Simulation summary

compound; space group; case; method; remark; result
NbPd2; Immm; +2.4% biaxial strain in the (001) plane; r2SCAN; -; "density of states N(E) averaged over approximately E_F ± 0.2 eV 0.615 states/eV per atom; mean magnitude of the group velocity on the Fermi surface 5.380 10⁵ m/s; strain energy 19.99 meV/atom; average in-plane stress (σ_xx + σ_yy)/2 (tensile > 0) 8.198 GPa"
C7H6N4S; P-1; -; rVV10; -; lowest optical-branch frequency at the BZ center (negative for an imaginary mode) 50.58 1/cm
CrFe4Rh; #216; +2.25% biaxial strain in the (001) plane, other dimensions held; SevenNet-0 (machine-learned potential); -; "strain energy 11.58 meV/atom; average in-plane stress (σ_xx + σ_yy)/2 (tensile > 0) 6.851 GPa"
Co2Ni2IrAl5; #10; -; PBEsol; -; "density of states N(E) averaged over approximately E_F ± 0.2 eV 0.499 states/eV per atom; spin polarisation near the Fermi level 8.74 %; largest atomic spin magnetic moment 0.290 Bohr magnetons"
Cs3RhF6; #225; -; mBJ; -; theoretical minimum direct band gap 3.941 eV
Zr2SbP; #194; -; r2SCAN; -; theoretical band-gap energy 0.00 eV
Ca5N2SeS; Cm; -; PBEsol; -; theoretical minimum direct band gap 1.344 eV
PtHgF6; #148; +0.8% uniaxial strain along [0001]; r2SCAN; -; volume per atom 14.1 Å^3/atom
Ba3Sc2Bi4; #12; -; r2SCAN; -; volume per atom 39.7 Å^3/atom
NaUSe4; #166; -; r2SCAN; without LO-TO splitting; ω_max(Γ) 214 1/cm
Mg2PbSe2Te; #36; -; r2SCAN; -; E_f -1.05 eV per atom
PdO2F5; #1; -2.4% uniaxial strain along [001]; r2SCAN+D3(BJ); -; volume per atom 12.2 Å^3/atom